Formula	System	Functional	Remark	Result
gaseous InH2(SiMe3)	name: dihydrido(trimethylsilyl)indium	binary-encounter-Bethe (BEB) theory on Hartree-Fock orbitals with an ωB97M-V threshold	this method missed its lab check	maximum of the total ionization cross section σ_ion(E) for electron collisions 17.0 Å²
gaseous SnMe3(NiPr2)	name: (diisopropylamido)trimethyltin	binary-encounter-Bethe (BEB) theory on Hartree-Fock orbitals with an ωB97M-V threshold	this method missed its lab check	maximum of the total ionization cross section σ_ion(E) for electron collisions 31.0 Å²
gaseous TeF6	name: tellurium hexafluoride	binary-encounter-Bethe (BEB) theory on G0W0 levels//ωB97X-D3(BJ)	this method missed its lab check	maximum of the total ionization cross section σ_ion(E) for electron collisions 9.84 Å²
gaseous AlH(OtBu)	name: (tert-butoxo)hydridoaluminium	binary-encounter-Bethe (BEB) theory on G0W0 levels//ωB97X-D3(BJ)	this method missed its lab check	maximum of the total ionization cross section σ_ion(E) for electron collisions 17.0 Å²
gaseous ZnMe(NC4H8)	name: methyl(pyrrolidino)zinc	binary-encounter-Bethe (BEB) theory on G0W0 levels//ωB97X-D3(BJ)	this method missed its lab check	maximum of the total ionization cross section σ_ion(E) for electron collisions 19.7 Å²
gaseous SiMe3(CH2tBu)	name: trimethyl(neopentyl)silane	binary-encounter-Bethe (BEB) theory on G0W0 levels//ωB97X-D3(BJ)	this method missed its lab check	maximum of the total ionization cross section σ_ion(E) for electron collisions 28.1 Å²
gaseous Sc(NH2)	name: amidoscandium	binary-encounter-Bethe (BEB) theory on G0W0 levels//ωB97X-D3(BJ)	not checked against measurements	maximum of the total ionization cross section σ_ion(E) for electron collisions 8.51 Å²; electron energy E_max at peak ionization cross section 57 eV
gaseous SiMe(OEt)2	name: diethoxo(methyl)silicon	binary-encounter-Bethe (BEB) theory on Hartree-Fock orbitals with an ωB97M-V threshold	this method missed its lab check	maximum of the total ionization cross section σ_ion(E) for electron collisions 19.1 Å²
gaseous WCl6	name: tungsten hexachloride	binary-encounter-Bethe (BEB) theory on G0W0 levels//ωB97X-D3(BJ)	not checked against measurements	maximum of the total ionization cross section σ_ion(E) for electron collisions 25.3 Å²; electron energy E_max at peak ionization cross section 68 eV
gaseous SiHClBrI	name: bromochloroiodosilane	binary-encounter-Bethe (BEB) theory on Hartree-Fock orbitals with an ωB97M-V threshold	this method missed its lab check	maximum of the total ionization cross section σ_ion(E) for electron collisions 14.8 Å²
gaseous Fe(CO)4(NH3)	name: amminetetracarbonyliron	binary-encounter-Bethe (BEB) theory on G0W0 levels//ωB97X-D3(BJ)	not checked against measurements	maximum of the total ionization cross section σ_ion(E) for electron collisions 19.9 Å²; electron energy E_max at peak ionization cross section 94 eV
gaseous ZnMe(OAc)	name: (acetato)(methyl)zinc	binary-encounter-Bethe (BEB) theory on Hartree-Fock orbitals with an ωB97M-V threshold	this method missed its lab check	maximum of the total ionization cross section σ_ion(E) for electron collisions 12.1 Å²
gaseous Co(EtCp)	name: (ethylcyclopentadienyl)cobalt	binary-encounter-Bethe (BEB) theory on G0W0 levels//ωB97X-D3(BJ)	not checked against measurements	maximum of the total ionization cross section σ_ion(E) for electron collisions 23.3 Å²; electron energy E_max at peak ionization cross section 78 eV
gaseous As(NEtMe)2(OH)	name: bis(ethylmethylamino)(hydroxy)arsine	binary-encounter-Bethe (BEB) theory on G0W0 levels//ωB97X-D3(BJ)	this method missed its lab check	maximum of the total ionization cross section σ_ion(E) for electron collisions 28.7 Å²
gaseous AlCl(NEtMe)	name: chloro(ethylmethylamido)aluminium	binary-encounter-Bethe (BEB) theory on Hartree-Fock orbitals with an ωB97M-V threshold	this method missed its lab check	maximum of the total ionization cross section σ_ion(E) for electron collisions 16.3 Å²
gaseous GaCl2(NSi2H6)	name: dichloro(disilylamido)gallium	binary-encounter-Bethe (BEB) theory on G0W0 levels//ωB97X-D3(BJ)	this method missed its lab check	maximum of the total ionization cross section σ_ion(E) for electron collisions 19.4 Å²